First-principles data

According to r2SCAN+D3(BJ), BiHBr$_2$ [P6$_3$/mmc] has a ρ$_{calc}$ of 6.483 g/cc, a mean nearest-neighbour (NN) spacing of 2.642 Å, an a-axis length of 3.909 Å, a lattice parameter c of 14.32 Å and an average nearest-neighbor distance at the 3-coordinate Bi site of 2.257 Å.